| crystal | space group | case | functional | remark | volume [Å³/atom] |
|---|---|---|---|---|---|
| RbSbV2O6 | I-42m | 9 GPa | DFT (PBEsol) | doubtful | 10.7 |